DFT results

At the DFT-r2SCAN level, PdBe₁₂ (I4/mmm, no. 139) shows a principal EFG component Vzz at the Pd site of 1.77 ×10²¹ V/m², an EFG asymmetry parameter η at the Pd site of 0.00, a size of the Pd NMR quadrupolar coupling CQ of 28.2 MHz and a max. NQR freq. (Pd) of 8.45 MHz.
At the DFT-r2SCAN level, ordered chalcopyrite zinc tin phosphide shows a principal EFG component Vzz at the Zn site of -0.198 ×10²¹ V/m², an EFG asymmetry parameter η at the Zn site of 0.00, a size of the Zn NMR quadrupolar coupling CQ of 0.583 MHz, a max. NQR freq. (Zn) of 0.175 MHz, a principal EFG component Vzz at the Sn site of 0.28 ×10²¹ V/m² and an EFG asymmetry parameter η at the Sn site of 0.00.
At the DFT-r2SCAN level, Pd₁₃Sn₂ (P1̄, no. 2) shows a principal EFG component Vzz at the Sn site of 1.11 ×10²¹ V/m² and an EFG asymmetry parameter η at the Sn site of 0.99.
At the DFT-r2SCAN level, Sr₆Ag₂Al (Fmmm, no. 69) shows a principal EFG component Vzz at the Ag site of 0.57 ×10²¹ V/m², an EFG asymmetry parameter η at the Ag site of 0.58, a principal EFG component Vzz at the Al site of -0.29 ×10²¹ V/m², an EFG asymmetry parameter η at the Al site of 0.05, a size of the Al NMR quadrupolar coupling CQ of 1.02 MHz and a max. NQR freq. (Al) of 0.307 MHz.
At the DFT-r2SCAN level, WRhPd (Cmcm, no. 63) shows a principal EFG component Vzz at the W site of 4.46 ×10²¹ V/m², an EFG asymmetry parameter η at the W site of 0.08, a principal EFG component Vzz at the Rh site of 4.44 ×10²¹ V/m², an EFG asymmetry parameter η at the Rh site of 0.87, a principal EFG component Vzz at the Pd site of -4.25 ×10²¹ V/m² and an EFG asymmetry parameter η at the Pd site of 0.56.
According to DFT-r2SCAN, SrRhO₃ (Cmcm, no. 63) has a principal EFG component Vzz at the Sr site of 5.40 ×10²¹ V/m², an EFG asymmetry parameter η at the Sr site of 0.33, a size of the Sr NMR quadrupolar coupling CQ of 39.8 MHz, a max. NQR freq. (Sr) of 6.58 MHz, a principal EFG component Vzz at the Rh site of -5.72 ×10²¹ V/m² and an EFG asymmetry parameter η at the Rh site of 0.26.
At the DFT-r2SCAN level, Rb₂Rh₃S₄ (Fmmm, no. 69) shows a principal EFG component Vzz at the Rb site of -2.46 ×10²¹ V/m², an EFG asymmetry parameter η at the Rb site of 0.06, a size of the Rb NMR quadrupolar coupling CQ of 7.93 MHz, a max. NQR freq. (Rb) of 3.97 MHz, a principal EFG component Vzz at the S site of -4.85 ×10²¹ V/m² and an EFG asymmetry parameter η at the S site of 0.07.
At the r2SCAN+U level, RbBa₂PuI₈ (P2/m, no. 10) shows a principal EFG component Vzz at the Rb site of 2.48 ×10²¹ V/m², an EFG asymmetry parameter η at the Rb site of 0.84, a size of the Rb NMR quadrupolar coupling CQ of 8.01 MHz, a max. NQR freq. (Rb) of 4.45 MHz, a principal EFG component Vzz at the Ba site of 3.02 ×10²¹ V/m² and an EFG asymmetry parameter η at the Ba site of 0.93.